- cerussite (PbCO3) (Pnma), (010) surface, 5.2 Å film: PBEsol electron affinity (EA) 2.87 eV
- BiSbSe3, sheet: PBE (remark: doubtful) electron affinity (EA) 4.85 eV
- antifluorite disodium selenide, (110)-oriented surface, film thickness 14.5 Å: PBE electron affinity (EA) 2.67 eV
- B3 aluminum monophosphide, (110)-oriented surface, film thickness 9.7 Å: HSE06 electron affinity (EA) 4.49 eV